- 4H-SiC (space group No. 186), Liᵢ defect, 4H phase, 1 × 10^20 cm^-3 of defects with charge +1, ignoring phonon scattering by free carriers: HSE06 (partly with r²SCAN force constants) + T-matrix and Boltzmann transport (remark: the same calculation in r2SCAN missed its lab check on dopants that give free carriers; the defect's scattering is probably a little low) κ_lat perpendicular to c at room temperature 404 W/mK, lattice thermal conductivity along the c axis at room temperature 344 W/mK
- zinc-blende InP, Ge(In) defect, charge state +1, free-carrier scattering neglected, defect concentration 1 × 10²⁰ cm⁻³: PBEsol (partly with r²SCAN force constants) + T-matrix and Boltzmann transport (remark: the same calculation in r2SCAN missed its lab check on dopants that give free carriers; the defect's scattering is probably a little low) κph at room temperature for a 20 nm phonon-boundary scattering length 3.72 W/mK, κph at room temperature for a 100 nm phonon-boundary scattering length 8.47 W/mK, κph at room temperature for a 1000 nm phonon-boundary scattering length 18.5 W/mK
- wurtzite ZnO (space group No. 186), F(O) defect, charge state +1, free-carrier scattering neglected, defect concentration 1 × 10²⁰ cm⁻³, directionally averaged: HSE06 (partly with r²SCAN force constants) + T-matrix and Boltzmann transport (remark: the same calculation in r2SCAN missed its lab check on dopants that give free carriers; the defect's scattering is probably a little low) κL (300 K, defect IFC perturbation only) 44.9 W/mK
- zinc-blende BAs, Sb(B) defect, charge state +2, free-carrier scattering neglected: PBEsol (partly with r²SCAN force constants) + T-matrix and Boltzmann transport (remark: the same calculation in r2SCAN missed its lab check on dopants that give free carriers; from a small supercell, whose images affect the defect strongly) lattice heat conductivity for 1 × 10¹⁷ defects per cubic centimetre at room temperature 1230 W/mK, lattice thermal conductivity at room temperature for a defect concentration of 1 × 10¹⁸ cm⁻³ 1070 W/mK, κL at room temperature with 1 × 10¹⁹ defects/cm³ 526 W/mK, lattice thermal conductivity κL (300 K, 1e20 defects/cm³) 144 W/mK, κL at room temperature with 1 × 10²¹ defects/cm³ 42.4 W/mK
- β-Si₃N₄, Ge(Si) defect, Ge shifted off its lattice site (interstitial-like, adjacent vacancy), net defect charge -2, no phonon scattering by carriers, direction-averaged: PBEsol (partly with r²SCAN force constants) + T-matrix and Boltzmann transport (remark: the same calculation in r2SCAN missed its lab check on dopants that give free carriers; the defect's scattering is probably a little low; may not be converged in the phonon mesh; rough, as it's largely extrapolated to long waves; this method makes the pure crystal's conductivity far too high) κL at room temperature with 1 × 10²¹ defects/cm³ 24.4 W/mK
- cubic diamond (C), Se(C) defect, charge state +2, free-carrier scattering neglected: r²SCAN + T-matrix and Boltzmann transport (remark: this method missed its lab check on dopants that give free carriers) lattice heat conductivity for 1 × 10¹⁷ defects per cubic centimetre at room temperature 2320 W/mK, lattice thermal conductivity at room temperature for a defect concentration of 1 × 10¹⁸ cm⁻³ 2150 W/mK, κL at room temperature with 1 × 10¹⁹ defects/cm³ 1510 W/mK, lattice thermal conductivity κL (300 K, 1e20 defects/cm³) 575 W/mK
- wurtzite AlN (space group P63mc), Ag on Al's site, charge -2, no free-carrier scattering, 1e20 defects/cm³, averaged over directions: HSE06 (partly with r²SCAN force constants) + T-matrix and Boltzmann transport (remark: the same calculation in r2SCAN missed its lab check on dopants that give free carriers; the defect's scattering is probably a little low; from a small supercell, whose images affect the defect strongly) κL (300 K, defect IFC perturbation only) 161 W/mK
- GaInZnO₄ (space group No. 160), Hᵢ defect, ordered cell, q = +1, no phonon-electron scattering, isotropic average: HSE06 (partly with r²SCAN force constants) + T-matrix and Boltzmann transport (remark: the same calculation in r2SCAN missed its lab check on dopants that give free carriers; the defect's scattering is probably a little low; the real, disordered material conducts heat much less well; rough, as an atom is too loosely held to be harmonic) lattice heat conductivity for 1 × 10¹⁷ defects per cubic centimetre at room temperature 25.4 W/mK, lattice thermal conductivity at room temperature for a defect concentration of 1 × 10¹⁸ cm⁻³ 25.3 W/mK, κL at room temperature with 1 × 10¹⁹ defects/cm³ 24.2 W/mK, lattice thermal conductivity κL (300 K, 1e20 defects/cm³) 19.2 W/mK, κL at room temperature with 1 × 10²¹ defects/cm³ 10.4 W/mK
- B3 AlP, Ta(Al) defect, neutral defect with 2 unpaired electrons, concentration 1 × 10²⁰ cm⁻³: HSE06 (partly with r²SCAN force constants) + T-matrix and Boltzmann transport (remark: the same calculation in r2SCAN missed its lab check; leaves out scattering by the defect's spin or reorientation) lattice thermal conductivity at room temperature with defect scattering from the mass difference only 40.2 W/mK, κL (300 K, defect IFC perturbation only) 76.4 W/mK
- rutile SnO2 (space group P42/mnm), C on Sn's site, neutral, C relaxed off the site, like an interstitial beside a vacancy, averaged over directions: HSE06 (partly with r²SCAN force constants) + T-matrix and Boltzmann transport (remark: the same calculation in r2SCAN missed its lab check) lattice heat conductivity for 1 × 10¹⁷ defects per cubic centimetre at room temperature 47.6 W/mK, lattice thermal conductivity at room temperature for a defect concentration of 1 × 10¹⁸ cm⁻³ 46.9 W/mK, κL at room temperature with 1 × 10¹⁹ defects/cm³ 41.3 W/mK, lattice thermal conductivity κL (300 K, 1e20 defects/cm³) 23.8 W/mK, κL at room temperature with 1 × 10²¹ defects/cm³ 8.57 W/mK
- corundum-type Ga₂O₃, V_Ga, charge state -3, free-carrier scattering neglected, defect concentration 1 × 10²⁰ cm⁻³: HSE06 (partly with r²SCAN force constants) + T-matrix and Boltzmann transport (remark: the same calculation in r2SCAN missed its lab check on dopants that give free carriers; the defect's scattering is probably a little low; the change in the bonds probably reaches beyond the atoms calculated; a lower structure may have been missed; this charge state may not be the stable one) κ_lat perpendicular to c at room temperature 11.4 W/mK, lattice thermal conductivity along the c axis at room temperature 12.5 W/mK
- wurtzite GaN (space group P63mc), Cd on Ga's site, charge -1, no free-carrier scattering, 1e20 defects/cm³, averaged over directions: HSE06 (partly with r²SCAN force constants) + T-matrix and Boltzmann transport (remark: the same calculation in r2SCAN missed its lab check on dopants that give free carriers; the defect's scattering is probably a little low) κL (300 K, defect IFC perturbation only) 156 W/mK
- BN (space group F-43m), interstitial Li, charge +1, no free-carrier scattering: HSE06 (partly with r²SCAN force constants) + T-matrix and Boltzmann transport (remark: the same calculation in r2SCAN missed its lab check on dopants that give free carriers; the defect's scattering is probably a little low) lattice heat conductivity for 1 × 10¹⁷ defects per cubic centimetre at room temperature 905 W/mK, lattice thermal conductivity at room temperature for a defect concentration of 1 × 10¹⁸ cm⁻³ 901 W/mK, κL at room temperature with 1 × 10¹⁹ defects/cm³ 868 W/mK, lattice thermal conductivity κL (300 K, 1e20 defects/cm³) 686 W/mK, κL at room temperature with 1 × 10²¹ defects/cm³ 366 W/mK
- zinc-blende AlAs (space group No. 216), B(Al) defect, charge q = 0, n_def = 1×10²⁰ cm⁻³: HSE06 (partly with r²SCAN force constants) + T-matrix and Boltzmann transport (remark: the same calculation in r2SCAN missed its lab check) κph at room temperature for a 20 nm phonon-boundary scattering length 7.50 W/mK, κph at room temperature for a 100 nm phonon-boundary scattering length 17.3 W/mK, κph at room temperature for a 1000 nm phonon-boundary scattering length 36.4 W/mK
- zinc-blende BP, F(P) defect, charge state +1, 1 unpaired electron, off-center F, free-carrier scattering neglected: HSE06 (partly with r²SCAN force constants) + T-matrix and Boltzmann transport (remark: the same calculation in r2SCAN missed its lab check on dopants that give free carriers; leaves out scattering by the defect's spin or reorientation; rough, as it's largely extrapolated to long waves; from a small supercell, whose images affect the defect strongly) κL at room temperature with 1 × 10²¹ defects/cm³ 43.3 W/mK
- ZB GaAs, Y(Ga) defect, zero net charge: r²SCAN + T-matrix and Boltzmann transport (remark: this method missed its lab check) lattice heat conductivity for 1 × 10¹⁷ defects per cubic centimetre at room temperature 42.4 W/mK, lattice thermal conductivity at room temperature for a defect concentration of 1 × 10¹⁸ cm⁻³ 41.1 W/mK, κL at room temperature with 1 × 10¹⁹ defects/cm³ 34.8 W/mK, lattice thermal conductivity κL (300 K, 1e20 defects/cm³) 21.4 W/mK, κL at room temperature with 1 × 10²¹ defects/cm³ 9.09 W/mK